DFT results

According to RPBE//rev-vdW-DF2, the reaction MoBr* + H* → Mo* + HBr* on Mo/N-terminated β-Mo2N(001) (remark: this method puts whole depositions too far uphill) has a Δ$_r$E for separately adsorbed species of 2.54 eV. According to RPBE//rev-vdW-DF2, the reaction MoCpN(CO)2* → MoN(CO)2* + (Cp)* on Mo(110) (remark: this method puts whole depositions too far uphill) has a Δ$_r$E for separately adsorbed species of 0.95 eV. At the RPBE//rev-vdW-DF2 level, CH$_4$* dissociation to CH$_3$* + H* on CH$_3$C/Ir(111) with 5.8 CH$_3$C species/nm² (lateral cell area: 1.03 nm²) (remark: not checked against measurements) shows a Δ$_r$E for separately adsorbed species of 0.66 eV. At the ωB97M-V//r²SCAN+rVV10 level, the reaction OH* + aniline → NHPh* + H2O on a-Al$_2$O$_3$ (7.2 OH/nm²) (slab cell with a surface area of 1.11 nm²) (remark: not checked against measurements; one patch of a glass that a learned potential made; the slab has a lower form) shows a ΔE$_{rxn}$ (separated reactants → adsorbed products) of -0.33 eV, a ΔE, separated reactants → separated products of 0.24 eV and a byproduct desorption energy, E$_{des}$ of 0.57 eV. According to RPBE//rev-vdW-DF2, the reaction (CH3)3CN* → CH3C(CH2)(CH3)N* + H* on Si-terminated Mo3Si(110) (remark: not checked against measurements) has a Δ$_r$E for separately adsorbed species of 0.46 eV. At the rev-vdW-DF2 level, the reaction RuCl(CO)3* → Ru(CO)3* + Cl* on Ru(0001) (remark: this method puts whole depositions too far uphill) shows a Δ$_r$E for separately adsorbed species of -0.16 eV. At the r²SCAN+rVV10 level, the reaction [C7H17NO2Si]H* + Hf(NMe2)4 → [C7H17NO2Si]Hf(NMe2)3* + HNMe2 (Hf(NMe2)4 = tetrakis(dimethylamido)hafnium) at a full inhibitor layer of (3-aminopropyl)triethoxysilane (bound by APTES + H* → SiC7H18NO2* + C2H6O; 1.4 per nm²), less one molecule per cell, on a-SiO$_2$ (4.1 OH/nm²) (slab cell with a surface area of 1.45 nm²) (remark: not checked against measurements; one patch of a glass that a learned potential made; other bonds change too; the slab has a lower form) shows a ΔE$_{rxn}$ (separated reactants → adsorbed products) of -0.96 eV and a ΔE, separated reactants → separated products of -0.23 eV. At the HSE06-D3(BJ)//r²SCAN+rVV10 level, the reaction MoO2Cl2 → MoOCl2* + O* on H-terminated Si(100)-(2×1), one H per surface dimer atom (slab cell with a surface area of 1.18 nm²) (remark: not checked against measurements; the path was followed in a higher electronic state) shows a reaction energy from the separated reactants to the adsorbed products, with the surface annealed of -1.55 eV. At the r²SCAN+rVV10 level, the reaction N-H* + SiH2I2 → N-SiH2I* + HI on NH$_2$/NH-terminated amorphous Si$_3$N$_4$ (4.3 NH$_2$/nm², 4.3 NH/nm²) (slab cell with a surface area of 1.16 nm²) (remark: not checked against measurements; its edge-sharing tetrahedra may be unusually reactive; one patch of a glass that a learned potential made; the slab has a lower form) shows a ΔE, separated reactants → separated products of -0.27 eV. At the ωB97M-V//r²SCAN+rVV10 level, the reaction O-H* + O-Hf(C5H5)(NMe2)2* → (O)2Hf(C5H5)(NMe2)* + HNMe2 (later ligand exchange; following O-H* + HfCp(NMe2)3 → O-Hf(C5H5)(NMe2)2* + HNMe2; the grafted Hf is bonded to one O and one OH of the surface) on hydroxylated hexagonal La$_2$O$_3$(0001) surface with 10.0 OH/nm² (lateral cell area of 1.20 nm²) (remark: not checked against measurements) shows a reaction energy including product desorption of 0.62 eV, an energy of reaction to the separated products, best of the sites examined of 0.50 eV, a reaction energy with products still adsorbed of -0.11 eV and an E$_{des}$ (product) of 0.73 eV. According to RPBE//r²SCAN+rVV10, the reaction Cl* + BuSH → SBu* + HCl (BuSH = butanethiol) on Cu(100), with half a layer of Cl in fourfold hollows (c(2×2)) (1.01 nm² cell) (remark: not checked against measurements) has a ΔE$_{rxn}$ (separated reactants → adsorbed products) of 0.67 eV, a ΔE, separated reactants → separated products of 0.64 eV, a ΔE$_r$ for non-interacting reactants going to non-interacting products, with the surface annealed of 0.54 eV and a byproduct desorption energy, E$_{des}$ of -0.02 eV. At the r²SCAN+rVV10 level, the reaction Hf(NMe2)4 → Hf(NMe2)3* + NMe2* (dissociative adsorption) on amorphous HfO$_2$ with no terminating surface groups (lateral cell size 1.19 nm²) (remark: not checked against measurements; one patch of a glass that a learned potential made) shows a ΔE$_{rxn}$ (separated reactants → product) of -3.15 eV and a reaction energy (from the separated reactants to the product, at the best site found) of -4.52 eV. At the r²SCAN+rVV10//rev-vdW-DF2 level, CH$_3$CH$_2$C(ads) → CH$_3$CHC(ads) + H(ads) on Ni-terminated δ-Ni$_2$Si(100) (axes b < a < c) (remark: not checked against measurements) shows a Δ$_r$E for separately adsorbed species of 0.02 eV. According to RPBE//rev-vdW-DF2, the surface reaction SiI$_2$N(CH$_3$)$_2$(ads) → SiIN(CH$_3$)$_2$(ads) + I(ads) on C49-TiSi$_2$(021) with Si termination (lattice parameters a < c < b) (remark: not checked against measurements) has a Δ$_r$E for separately adsorbed species of -0.97 eV. According to optB88-vdW//rev-vdW-DF2, the elementary step SiI$_4$* + * → SiI$_3$* + I* on NiSi$_2$(111) with Si termination (remark: not checked against measurements; an adsorbate has partly split) has a Δ$_r$E for separately adsorbed species of -1.17 eV. According to optB88-vdW//rev-vdW-DF2, AlClF$_2$* → AlF$_2$* + Cl* on Al/Rh-terminated RhAl(110) (remark: this method puts whole depositions too far uphill) has a Δ$_r$E for separately adsorbed species of -0.05 eV. According to r²SCAN+rVV10//rev-vdW-DF2, decomposition of adsorbed Al(CH$_3$)F$_2$ to adsorbed AlF$_2$ and adsorbed CH$_3$ on the W(110) surface (remark: this method puts whole depositions too far uphill) has a Δ$_r$E for separately adsorbed species of -0.45 eV. According to r²SCAN+rVV10//rev-vdW-DF2, the reaction CCCC* → 2 C2* on Ru/Si-terminated CsCl-type RuSi(110) (remark: not checked against measurements; the surface itself rearranges) has a Δ$_r$E for separately adsorbed species of 0.39 eV. According to rev-vdW-DF2, the reaction NH2* + O* → NH* + OH* on Pt(111) (remark: not checked against measurements) has a Δ$_r$E for separately adsorbed species of -0.07 eV. According to optB88-vdW//r²SCAN+rVV10, the reaction HfCl4 → HfCl3* + Cl* on clean TiN (100) facet (slab cell with a surface area of 1.16 nm²) (remark: not checked against measurements) has a ΔE$_{rxn}$ (separated reactants → adsorbed products) of -1.93 eV. According to r²SCAN+rVV10//rev-vdW-DF2, CH$_3$N(C)CH$_2$CH$_2$N(CH$_2$)CH$_3$* → CH$_3$N(C)CH$_2$CH$_2$N(CH)CH$_3$* + H* on Al/Co-terminated CoAl(110) (remark: not checked against measurements; the slab's lower magnetic state isn't used) has a Δ$_r$E for separately adsorbed species of -0.35 eV. At the rev-vdW-DF2//r²SCAN+rVV10 level, the reaction P (adatom) + Si (top layer) → P (top layer) + Si (adatom) (an adatom's exchange into the top layer) on clean silicon (001) 2×1 surface under an equibiaxial in-plane strain of −3.0% (lateral cell area of 2.22 nm²) (remark: not checked against measurements) shows a reaction energy of 0.34 eV and a reaction energy to the product, at the best site found of -0.14 eV. According to RPBE//rev-vdW-DF2, the elementary step cyclo[C(CH$_2$CH$_3$)CH$_2$CH$_2$CH$_2$CH$_2$]* → cyclo[C(CH$_2$CH$_3$)CH$_2$CH$_2$CH$_2$CH]* + H* on the Co(0001) surface (remark: not checked against measurements) has a Δ$_r$E for separately adsorbed species of -0.45 eV. According to r²SCAN+rVV10//rev-vdW-DF2, the reaction Rh(cyclo[CCH2CH2CHCHCH2CH2CH])(Cp)* → Rh(Cp)* + cyclo[CCH2CH2CHCHCH2CH2CH]* on Rh(211) (remark: this method puts whole depositions too far uphill; the slab's lower magnetic state isn't used) has a Δ$_r$E for separately adsorbed species of -0.23 eV. According to optB88-vdW//rev-vdW-DF2, the elementary step CH$_3$CC* + * → CH$_2$CC* + H* on Al$_3$Ti(110) with Al termination (remark: not checked against measurements) has a Δ$_r$E for separately adsorbed species of 0.32 eV. At the RPBE//rev-vdW-DF2 level, the surface reaction CH$_2$CH(a) → CH$_2$(a) + CH(a) over Al-terminated TiAl(110) (γ phase) (remark: not checked against measurements) shows a Δ$_r$E for separately adsorbed species of -0.51 eV. According to ωB97M-V//r²SCAN+rVV10, the ligand transfer O* + SOCl2 → O-SOCl* + Cl*, which hands Cl to a top W atom (originally bonded to 5 O) on unmodified (001) face of monoclinic-phase WO$_3$ (A = 1.08 nm² per surface cell) (remark: not checked against measurements; other bonds change too) has a ΔE from the separated reactants to the product of -0.46 eV. At the r²SCAN+rVV10//rev-vdW-DF2 level, SiCl$_3$N(CH$_3$)$_2$* → SiCl$_2$N(CH$_3$)$_2$* + Cl* on Co/Si-terminated CoSi$_2$(110) (remark: not checked against measurements) shows a Δ$_r$E for separately adsorbed species of -1.17 eV. At the RPBE//r²SCAN+rVV10 level, the etch step (*N)2(*NH)GaCl → the surface without it + GaCl(g) (GaCl leaving; once the site has reacted with 1 HCl) on (10$\bar{1}$0) face of GaN with no preadsorbed species (0.99 nm² slab model) (remark: not checked against measurements; it's only for a move to another site) shows a reaction energy (to the adsorbed products, before desorption) of 2.72 eV. According to r²SCAN on r²SCAN+rVV10 geometries, the reaction P-O + NH3 → P-NH2 + H-O of one molecule with one P-O bond in P-doped silica glass (PSG, atomic P/Si = 1/8, Si$_{32}$P$_4$O$_{74}$ supercell) (breaking one 1.59 Å bond, chosen for its low saddle-point energy, between an attacked P with 4 O ligands and a leaving O linking 2 P at an angle of 132°) (remark: the same calculation in r2SCAN+rVV10 missed its lab check on reaction energies; the glass is a bond-switching model) has an overall reaction energy from the free gas molecule and guest-free glass to the product (negative if downhill) of 0.17 eV. According to rev-vdW-DF2, bond scission in CHNH$_2$* to give NH$_2$* and CH* on the N-terminated ε-TaN(10$\bar{1}$1) slab (remark: not checked against measurements) has a Δ$_r$E for separately adsorbed species of -1.52 eV. At the HSE06-D3(BJ)//r²SCAN+rVV10 level, the reaction Cl* + H* → HCl(g) (recombinative desorption) at neighbouring atoms of two dimers in one row (Si-Cl and Si-H) on otherwise clean Si0.25Ge0.75(001)-2×1, strained to the lattice of Si (−3.0%) (2.36 nm² cell) (remark: not checked against measurements; a state with two lone dangling bonds may have a lower, spin-polarized form; one random arrangement of the alloy) shows a reaction energy including product desorption of 2.55 eV, a reaction energy with products still adsorbed of 2.13 eV and an E$_{des}$ (product) of 0.41 eV.